{"compound": "Ta5TiC3Si3", "space_group": "#8", "method": "RPBE", "near-Fermi-level density of states (DOS, window half-width ≈ 0.4 eV) [states/eV per atom]": 0.420}
{"compound": "W3NbS4Te4", "space_group": "#6", "method": "vdW-DF-C09", "near-Fermi-level density of states (DOS, window half-width ≈ 0.4 eV) [states/eV per atom]": 0.356}
{"compound": "HfTiV2O8", "space_group": "#44", "system": "(001)-plane biaxial strain: +1.6%", "method": "PBE+rVV10L", "near-Fermi-level density of states (DOS, window half-width ≈ 0.4 eV) [states/eV per atom]": 0.345, "DOS spin polarization near E_F [%]": 89.24, "maximum site-projected spin moment [Bohr magnetons]": 1.000}
{"compound": "MgCo6Ga6", "space_group": "#191", "method": "DFT-PBEsol", "near-Fermi-level density of states (DOS, window half-width ≈ 0.4 eV) [states/eV per atom]": 0.966, "DOS spin polarization near E_F [%]": -49.75, "maximum site-projected spin moment [Bohr magnetons]": 0.566}